First-principles data

Compound; Symmetry; Case; Method; Shortest helium-copper distance [angstrom]
copper; Fm3̄m, cubic; helium in an interstitial position (Heᵢ), another low site, He next to 6 Cu, 1.79 Å from the nearest ideal Cu site; DFT (r2SCAN); 2.00